DFT results

Mo2WFe3Ge2 [Pmm2] by rSCAN (remark: doubtful: it includes the strain energy of another functional's geometry) => energy of mixing ΔE_mix (reference states: Mo3Fe3Ge2 and W3Fe3Ge2, both in space group Pmmm) 8.278 meV/atom
MoW2Fe3Ge2 [Pmmm] by rSCAN (remark: doubtful: it includes the strain energy of another functional's geometry) => energy of mixing ΔE_mix (reference states: Mo3Fe3Ge2 and W3Fe3Ge2, both in space group Pmmm) 11.28 meV/atom